{"formula": "tetragonal PuOs2Si2(100) slab", "sg": "I4/mmm, #139", "case": "6.1 Å slab", "xc": "GGA-PBEsol", "average nearest-neighbour interatomic distance [Å]": 2.509, "z_max − z_min of the slab's atomic positions [Å]": 4.193, "shortest interatomic contact [Å]": 2.313}
{"formula": "rhombohedral Co3Cu5(11-20) slab", "sg": "R-3m, #166", "case": "3.7 Å slab", "xc": "r²SCAN", "average nearest-neighbour interatomic distance [Å]": 2.362, "z_max − z_min of the slab's atomic positions [Å]": 2.453, "shortest interatomic contact [Å]": 2.127}
{"formula": "trigonal CrWCN(11-20) slab", "sg": "P3m1, #156", "case": "5.6 Å slab", "xc": "GGA-PBEsol", "average nearest-neighbour interatomic distance [Å]": 1.963, "z_max − z_min of the slab's atomic positions [Å]": 4.060, "shortest interatomic contact [Å]": 1.889}
{"formula": "trigonal TaTi2C3(11-20) slab", "sg": "P-3m1, #164", "case": "9.2 Å slab", "xc": "r²SCAN", "average nearest-neighbour interatomic distance [Å]": 2.100, "z_max − z_min of the slab's atomic positions [Å]": 7.770, "shortest interatomic contact [Å]": 2.021}
{"formula": "monoclinic KZrSe2F(010) slab", "sg": "P21/m, #11", "case": "7.7 Å slab", "xc": "r²SCAN", "average nearest-neighbour interatomic distance [Å]": 2.304, "z_max − z_min of the slab's atomic positions [Å]": 8.158, "shortest interatomic contact [Å]": 1.918}
{"formula": "hexagonal Sr3PtGa3Ge2(10-10) slab", "sg": "P-62m, #189", "case": "18.6 Å slab", "xc": "GGA-PBEsol", "average nearest-neighbour interatomic distance [Å]": 2.834, "z_max − z_min of the slab's atomic positions [Å]": 17.68, "shortest interatomic contact [Å]": 2.688}
{"formula": "YMnSiN", "case": "thin (100)-oriented layer, about 7 Å thick, orientation given in the ordered crystal's axes, with iron in place of the outermost manganese", "xc": "GGA-PBEsol", "average nearest-neighbour interatomic distance [Å]": 2.026, "geometric thickness (center to center of the outermost atoms) [Å]": 5.824, "separation between a replacement atom and the closest atom in the rest of the thin film [Å]": 2.296}
{"formula": "orthorhombic SrLaAuSTe2(010) slab", "sg": "Cmcm, #63", "case": "14.4 Å slab", "xc": "HSE", "average nearest-neighbour interatomic distance [Å]": 2.779, "z_max − z_min of the slab's atomic positions [Å]": 12.59, "shortest interatomic contact [Å]": 2.679}
{"formula": "ScPtCu", "sg": "I4mm", "case": "(100) surface, 8.4 Å film", "xc": "r²SCAN", "average nearest-neighbour interatomic distance [Å]": 2.655, "z_max − z_min of the slab's atomic positions [Å]": 6.591, "shortest interatomic contact [Å]": 2.627}
{"formula": "monoclinic CuGe2P3(010) slab", "sg": "Cc, #9", "case": "11.3 Å slab", "xc": "r²SCAN", "average nearest-neighbour interatomic distance [Å]": 2.252, "z_max − z_min of the slab's atomic positions [Å]": 9.687, "shortest interatomic contact [Å]": 2.198}
{"formula": "tetragonal Hf2Pt3(001) slab", "sg": "I4/mmm, #139", "case": "21.8 Å slab", "xc": "r²SCAN", "average nearest-neighbour interatomic distance [Å]": 2.762, "z_max − z_min of the slab's atomic positions [Å]": 20.44, "shortest interatomic contact [Å]": 2.732}
{"formula": "orthorhombic AuAg4In(100) slab", "sg": "Cmmm, #65", "case": "8.2 Å slab", "xc": "r²SCAN", "average nearest-neighbour interatomic distance [Å]": 2.881, "z_max − z_min of the slab's atomic positions [Å]": 6.533, "shortest interatomic contact [Å]": 2.834}
{"formula": "tetragonal Zr5AlPb2(101) slab", "sg": "I4/mcm, #140", "case": "9.9 Å slab", "xc": "r²SCAN", "average nearest-neighbour interatomic distance [Å]": 2.883, "z_max − z_min of the slab's atomic positions [Å]": 8.648, "shortest interatomic contact [Å]": 2.747}
{"formula": "monoclinic MgSnPAs(010) slab", "sg": "Cc, #9", "case": "8.5 Å slab", "xc": "HSE", "average nearest-neighbour interatomic distance [Å]": 2.505, "z_max − z_min of the slab's atomic positions [Å]": 6.979, "shortest interatomic contact [Å]": 2.387}
{"formula": "Na2SrCoO4", "sg": "I-4", "case": "(100) surface, 8.5 Å film", "xc": "r²SCAN", "average nearest-neighbour interatomic distance [Å]": 1.972, "z_max − z_min of the slab's atomic positions [Å]": 7.667, "shortest interatomic contact [Å]": 1.709}
{"formula": "monoclinic Y6C2PS3(010) slab", "sg": "C2/m, #12", "case": "5.6 Å slab", "xc": "r²SCAN", "average nearest-neighbour interatomic distance [Å]": 2.485, "z_max − z_min of the slab's atomic positions [Å]": 4.056, "shortest interatomic contact [Å]": 2.293}